[r2SCAN-L] Cs2AuMnBr6 (I4/mmm): maximum spin magnetic moment on a single atom = 3.884 μ_B